Simulation summary

A two-dimensional crystal of W2MoS6 [Cm, No. 8] (2-layer) was studied in vdW-DF-cx (remark: doubtful), where its E_vac − E_VBM equals 5.46 eV. Within PBEsol+D3, CaCdF4(100) [C2/m, No. 12] (6.2 Å thick film) is found to have an E_vac − E_VBM of 7.82 eV. Within DFT (PBE), rock-salt NaBr(110) [Fm-3m, No. 225] (6.4 Å thick film) is found to have an E_vac − E_VBM of 5.80 eV. A two-dimensional crystal of TiCrCl6 [C2, No. 5] (1-layer) was studied in rev-vdW-DF2, where its E_vac − E_VBM equals 5.43 eV. Within rev-vdW-DF2, a sheet of PbSnO2 [P4mm] (3 layers) (remark: doubtful) is found to have an E_vac − E_VBM of 5.60 eV. AgCuAs2S2(100) [Pmn2_1, No. 31] (5.8 Å thick film) was studied in DFT (PBE), where its E_vac − E_VBM equals 5.00 eV. Ti2Pt2GeSi(11-20) [R3m, No. 160] (8.3 Å thick film) was studied in DFT (PBEsol), where its E_vac − E_VBM equals 4.28 eV. SnO2(0001) [P3_121, No. 152] (6.3 Å thick film) was studied in HSE06 hybrid DFT, where its E_vac − E_VBM equals 9.04 eV. In the lab, SnO2 (P42/mnm) shows an ionisation energy of 7.9 eV (valence band maximum relative to vacuum). Within optB88-vdW, scheelite ZrGeO4(001) (10.5 Å thick film) is found to have an E_vac − E_VBM of 7.63 eV. Al5P4As(100) [I-4, No. 82] (4.4 Å thick film) was studied in HSE06 hybrid DFT, where its E_vac − E_VBM equals 5.91 eV. The (010) surface of Cd2HgSeTe2 [Imm2] (9.2 Å film) was studied in PBEsol+D3(BJ), where its E_vac − E_VBM equals 5.29 eV. Cd5S2Se2Te(100) [I-4m2, No. 119] (8.6 Å thick film) was studied in DFT (PBEsol), where its E_vac − E_VBM equals 5.42 eV. Within PBE+D3, the (11-20) surface of InGaSb2 [P3m1] (9.1 Å film) is found to have an E_vac − E_VBM of 4.74 eV. MgCdSe2(11-20) [R3m, No. 160] (8.5 Å thick film) was studied in WC, where its E_vac − E_VBM equals 6.02 eV. Within DFT (PBE), the (010) surface of SnSi2Ge3 [Imm2] (12.1 Å film, hydrogen-capped) is found to have an E_vac − E_VBM of 4.18 eV. A two-dimensional crystal of PdSeO3 [P2_1/m, No. 11] (1-layer) was studied in rev-vdW-DF2, where its E_vac − E_VBM equals 5.38 eV. Within DFT (PBE), Rb2SnO2(100) [P2_12_12_1, No. 19] (11.8 Å thick film) is found to have an E_vac − E_VBM of 2.98 eV. The (010) surface of InAlPAs [Pm] (18.4 Å film) was studied in PBE0@PBE, where its E_vac − E_VBM equals 5.93 eV. Within DFT (PBE), a two-dimensional crystal of CdI2-type PtSe2 (1-layer) is found to have an E_vac − E_VBM of 5.59 eV. thortveitite-type Mg2As2O7(110) [C2/m, No. 12] (15.5 Å thick film) was studied in HSE06@PBE, where its E_vac − E_VBM equals 9.03 eV. Within DFT (PBEsol), LiAlBr4(100) [Cmmm, No. 65] (12.6 Å thick film) is found to have an E_vac − E_VBM of 6.18 eV. A two-dimensional crystal of GaS [P6_3mc, No. 186] (3-layer) was studied in r²SCAN+rVV10, where its E_vac − E_VBM equals 6.03 eV. In experiments on GaS (P63/mmc), the ionisation energy is 6.5 eV. Within HSE06@PBE, Ga3Al2P5(010) [Cm, No. 8] (7.7 Å thick film) is found to have an E_vac − E_VBM of 6.00 eV. aragonite-type PbCO3(010) (5.2 Å thick film) was studied in DFT (PBE), where its E_vac − E_VBM equals 6.59 eV. Within rSCAN, CdSnAs2(11-20) [R-3m, No. 166] (4.0 Å thick film) is found to have an E_vac − E_VBM of 5.33 eV. Within DFT-LDA, the (110) surface of stishovite (SiO2) [P42/mnm] (5.9 Å film) is found to have an E_vac − E_VBM of 8.44 eV. Measurements on SiO2 (amorphous) find an ionisation energy of 9.4 eV. B3SbAs2(010) [Imm2, No. 44] (10.5 Å thick film) was studied in r2SCAN meta-GGA, where its E_vac − E_VBM equals 4.85 eV. A two-dimensional crystal of Sb4S3Te3 [C2/m, No. 12] (2-layer) was studied in HSE06@PBE, where its E_vac − E_VBM equals 5.07 eV. Within optB86b-vdW, orthorhombic PbCl2(100) (11.3 Å thick film) is found to have an E_vac − E_VBM of 5.92 eV. KSnAs(10-10) [P6_3mc, No. 186] (3.6 Å thick film) was studied in rev-vdW-DF2, where its E_vac − E_VBM equals 4.34 eV. The (11-20) surface of wurtzite GaP [P63mc] (5.8 Å film) was studied in revPBE, where its E_vac − E_VBM equals 5.62 eV. In experiments on GaP (F-43m), the ionisation energy is 5.86 eV. The (0001) surface of beta-Ge3N4 [P63/m] (6.2 Å film) was studied in DFT (PBE), where its E_vac − E_VBM equals 6.15 eV.